We ran RPBE//r2SCAN+rVV10 on the reaction O-H* + SiMe3(OMe) + MeNH2 → O-SiMe3* + MeOH + MeNH2 (first ligand exchange) on α-cristobalite SiO2(101) with 4.9 Q3 silanols (single Si-OH) per nm² (periodic surface cell, 1.63 nm²) (remark: not checked against measurements) and found that its co-adsorption energy of the two molecules in the initial state, with negative values meaning binding is -0.33 eV, its reaction energy from separated reactants to separated products is -0.05 eV, its E_rxn at the most stable site found (separated products vs. separated reactants) is -0.09 eV, its E_rxn with the gaseous product still adsorbed, relative to the separated reactants is -0.17 eV and its desorption energy E_des of both volatile products is 0.12 eV.

When the etch step (*Si)2(*SiH)Si(NH2) + HF(g) + H2O(g) → (*Si)2SiF(NH2) + *SiH2 + H2O(g) (HF breaking the Si-Si dimer bond, with H2O as the proton's relay) on Si(100)-2×1 with each dimer capped by one NH2 and one H and all NH2 aligned along one side of the row (supercell cross-section 1.18 nm²) is calculated with HSE06-D3(BJ)//r2SCAN+rVV10 (remark: not checked against measurements), the energy change on co-adsorbing the two unreacted molecules (negative means bound) is -1.24 eV, the reaction energy from separated reactants to separated products is -1.38 eV, the energy of reaction from infinitely separated reactants to surface-bound products prior to desorption is -1.76 eV and the desorption energy E_des of the volatile product is 0.38 eV.

When the reaction N-MoF5* + NH3 + NH3 → N-MoF4(NH2)* + NH3·HF (co-reactant's ligand exchange; following N-H* + MoF6 → N-MoF5* + HF; the grafted Mo is bonded to one N of the surface; one surface proton has also moved) on β-Si3N4(0001) terminated with 6.0 NH2 and 6.0 NH groups per nm² (periodic surface cell, 1.50 nm²) is calculated with r2SCAN+rVV10 (remark: not checked against measurements), the co-adsorption energy of the two molecules in the initial state, with negative values meaning binding is -0.99 eV and the E_rxn with the gaseous product still adsorbed, relative to the separated reactants is -0.43 eV.

We ran HSE06-D3(BJ)//r2SCAN+rVV10 on the etch step (*Si)2(*SiH)GeF + HF(g) + H2O(g) → (*Si)2GeF2 + *SiH2 + H2O(g) (HF breaking the Ge-Si dimer bond, with H2O as the proton's relay) on Si0.5Ge0.5(100)-(2×1), with one H on each dimer atom (at a site where one Ge atom starts bonded to F at 1.76, Si at 2.40, Si at 2.41, Si at 2.45 Å, 1.22 nm² cell) (remark: not checked against measurements; one random arrangement of the alloy) and found that its total co-adsorption energy of the two molecules in the initial state, negative for binding is -0.87 eV, its reaction energy from the separated reactants to the separated products is -0.57 eV, its energy change from the separated reactants to the products as adsorbed, desorption not included is -0.84 eV and its desorption energy of the product molecule is 0.27 eV.